Q: What does r2SCAN on HSE06 geometries give for P on O's site in MgO (Fm-3m) (charge 0, spin 1/2, about D3d symmetry, nucleus: Mg with 5 O at 1.95 to 2.18 Å and 1 P at 2.31 Å, 2.31 Å from the atom with the most spin, mean of 6 alike) (remark: the isotropic part lacks core polarization)?
A: The ²⁵Mg isotropic hyperfine coupling constant is -3.43 MHz and the axial component b of the ²⁵Mg hyperfine tensor (A_∥ = A_iso + 2b) is -0.94 MHz.